DFT results

r²SCAN gives Fe₇Ga [I4/mmm, no. 139] (-1.5% (110) biaxial strain) a magnetic moment of 2.2 μB per atom.